Calculated properties

Within HSE06 on r2SCAN geometries, a Ga atom (bonded to 4 O; 3.55 Å from the defect) at an O vacancy (charge +2; the missing O was bonded to 3 Ga; nearest metals Ga at 2.1 Å, Ga at 2.6 Å, Ga at 2.7 Å, Ga at 3.1 Å and Ga at 3.4 Å) in amorphous In-Ga mixed oxide with a molar In-to-Ga ratio of 1:5 (remark: such values missed their lab check; a learned potential made the glass; includes a lasting rearrangement of the glass) is found to have a nuclear quadrupole coupling constant C_Q of ⁷¹Ga of -19.2 MHz.
hydrolytic Si–N scission by liquid H2O in a Si(NH2)(OH)2-NH2 cluster representing silicon nitride (3 further explicit waters, in pure water, associative path) was studied in LC-ωPBE-D3(BJ)/SMD//B3LYP-D4 (remark: this method missed its lab check), where its ΔG(isolated reactants → Si–N cleavage TS4) at 25 °C equals 3.4 kJ/mol and its G(product complex) − G(separated reactants) at 25 °C equals -36.8 kJ/mol.
Within ωB97M-V/SMD//B3LYP-D4, Ge–H bond cleavage by F⁻ in the germanium cluster model GeH(GeH3)2–H in aqueous solution (1 further explicit water, etchant at 1 mol/L, direct path with no adduct) (remark: this method missed its lab check; the change with temperature is unreliable; with so few waters the separated reactants lie too high, so the etchant seems too reactive; ωB97M-V's barriers for Ge and SiGe are far above those from measured etch rates) is found to have a largest free energy barrier at 80 °C measured from the reactants or any preceding minimum of 156.2 kJ/mol and a log10(k_Eyring/s⁻¹) per bond at 80 °C with 1 mol/L etchant of -10.2.
Within PBEsol, the (Si_Ga + Va_Ga) complex in As1 Ga1 (in the lowest form on its migration path) (remark: the same calculation in r2SCAN missed its lab check) is found to have a lowest diagonal component of the elastic dipole tensor in its principal axes, for charge state -2 and a Fermi level at the valence band edge (positive if it swells the crystal) of -10.6 eV, an intermediate principal value of the force dipole tensor (elastic dipole, positive for dilation of the crystal) in the -2 charge state, EF at the valence band top of -10.2 eV and an elastic dipole tensor, max. principal value (q = -2, EF at VBM, > 0 for expansion) of -9.2 eV.
Within LAK, Re2 Y1 [P6_3/mmc, no. 194] (r2SCAN structure) is found to have a product of bulk resistivity and electron mean free path for current along a, with constant mean free path of 16.3 ×10⁻¹⁶ Ω m², a ρ₀λ product along c (constant mean free path approximation) of 10.9 ×10⁻¹⁶ Ω m² and a ρ·λ (constant-MFP model, with ρ taken as 3/Tr σ) of 14.0 ×10⁻¹⁶ Ω m².
Within rev-vdW-DF2, HI adsorbed on Al-terminated γ-TiAl(110) (remark: this method missed its lab check) is found to have a chemisorption or physisorption energy (negative if bound) of -0.29 eV.
Within r2SCAN, polar orthorhombic (Pca21) ZrO2 with Ce on 12.5% of the cation sites, with the dopants filling adjacent cation planes in turn, normal to the polar phase's b axis (stress-free, Zr28Ce4O64 cell) (remark: not checked against measurements) is found to have a mean optical dielectric constant of 5.28.
Within HSE06, near-interfacial H_i defect in an a-Al2O3/a-InGaZnO4 stack (2.1 Å into the amorphous InGaZnO4 from interface 1, bonded to 1 O at charge +1, bonded to 1 Zn at charge -1, Fermi level at the VBM of amorphous InGaZnO4, against H2 molecules) (remark: one site in one model; not checked against measurements) is found to have an E_f (q = +1) of -3.70 eV, an E_f (q = 0) of 2.39 eV and an E_f (q = -1) of 4.11 eV.
Within r2SCAN, Ru diffusion via vacancies in W [Im-3m, no. 229] (on W's site, paired with a vacancy of W) is found to have a QTAIM charge of Ru in the ground-state configuration of -0.70 e, a magnetic moment of Ru in the lowest-energy state of 0.0 μ_B, a ΔV_rel (ground state) of -7.3 Å^3 and a closest Ru-W contact in the lowest-energy structure of 2.70 Å.
the carbon interstitial (C_i) in the vicinity of the SiO2–4H-SiC(1-100) interface (0.1 Å into the amorphous SiO2 from interface 1, bonded to 1 C + 1 O + 1 Si at charge +2, bonded to 1 C + 3 Si at charge -2) was studied in HSE06 (remark: one site in one model; this method missed its lab check), where its isotropic hyperfine constant a_iso for C-13 on the atom carrying the most spin, charge state -1 equals 78.4 MHz.
Within r2SCAN+rVV10, the reaction Si-OH + H2O → Si-OH + H2O of one molecule with one Si-OH bond in amorphous SiO2 with one OH group to six Si (modelled as Si36O75H6) (at one 1.62 Å bond picked as typical, with the attacked Si bonded to 4 O, and the leaving O to 1 H and 1 Si at an angle of 118° to the bond, in the product) (remark: the glass is a bond-switching model) is found to have a Bader charge on Si at the site of attack of 3.26 e and a Bader charge q of the O from the incoming molecule of -1.46 e.
Off-center H on Al's site in Ni2Al3 [P-3m1] (the 1a Al site) was studied in PBEsol + defect scattering theory (remark: not checked against measurements), where its isotropic average of the dilute-limit defect resistivity per at.% equals 10.5 μΩ cm per at.%.
Within PBEsol, La/Ta-codoped HfO2 in the antipolar Pbca phase, 6.25 cation% La and 6.25 cation% Ta (stress-free, one quasi-random Hf28La2Ta2O64 cell) (remark: not checked against measurements) is found to have a pseudocubic short-axis length of 5.030 Å, an intermediate pseudocubic lattice parameter of 5.080 Å and a largest of the three pseudocubic cell lengths of 5.235 Å.
near-interfacial O_i defect in an a-HfO2/a-InGaZnO4 stack (0.5 Å into the amorphous HfO2 from interface 1, bonded to 1 Hf + 1 O + 1 Zn at charge 0, bonded to 1 Hf + 1 In + 1 Zn at charge -2) was studied in TASK (remark: one site in one model; a metastable level in HSE06; includes a wider rearrangement of the stack; not converged with the cell's size; its depth differs with its charge; the same calculation in HSE06 missed its lab check), where its Et − Ev (-1/-2), a-InGaZnO4 equals 0.92 eV.
the GeH(GeH3)F-GeH3 + HF reaction in water (Ge-Ge cleavage, Ge cluster model) (3 further explicit waters, etchant at 1 mol/L, associative path) was studied in LC-ωPBE-D3(BJ)/SMD//B3LYP-D4 (remark: this method missed its lab check), where its ΔG(separated reactants → reactant complex) at 25 °C equals 24.7 kJ/mol, its ΔG(INT1, adduct) at 25 °C relative to separated reactants equals 45.3 kJ/mol, its G(INT2) − G(separated reactants) at 25 °C (bond broken, new group on the center) equals 163.5 kJ/mol and its G(product complex) − G(separated reactants) at 25 °C equals 16.2 kJ/mol.
An O atom (bonded to 1 In, 1 Ga and 2 Zn at 1.86 to 2.26 Å) in a-InGaZnO4 (defect-free, quenched sample 3) was studied in HSE06 on r2SCAN geometries (remark: such values missed their lab check; a learned potential made the glass), where its oxygen-17 quadrupolar coupling C_Q equals -2.85 MHz.